Simulation summary

Compound	Symmetry	Method	Bulk modulus K [GPa]
Ta3Ir	#223	PET-OMAD-S (machine-learned potential)	237
NbRu7	#42	PBEsol	320